First-principles data

GGA-PBEsol predicts that AuAsO4 (I-4, tetragonal) has an average volume per atom of 14 A^3/atom.